Computed values

## Tl3Ga3S3Te2Se (P31m)
DFT-LDA results
second-order elastic constant C44: 12.44 GPa
νH: 0.297

## HfTa2W5 (P-4m2, #115)
SevenNet-l3i5 (machine-learned potential) results
E_f: -0.1 eV/atom

## Cd3S3Te2Zn2 (R3m, #160)
PET-OMat-S (machine-learned potential) results
remark: without LO-TO splitting
maximum zone-center phonon frequency (no LO-TO splitting): 292 cm^-1

## S4Se4Sn3Zr (P3m1, #156)
DD-r2SCANH results
calculated bandgap energy: 1.2 eV

## CaRuAs (P-6m2)
SevenNet-l3i5 (machine-learned potential) results
bulk modulus B0: 68 GPa

## CdTe3Zn2 (P3m1, #156), pressurized to 1.5 GPa
HSE06 hybrid DFT results
calculated Eg^dir: 1.843 eV

## GeLa2Rh3 (R-3m, #166), cell parameters taken from Y2Rh3Ge
OFR2 results
calculated bandgap energy: 0.0 eV

## GeIrPdSi (Cmmm, #65)
HSE06 hybrid DFT results
electronic density of states near the Fermi level (within about 0.2 eV): 0.267 states/eV per atom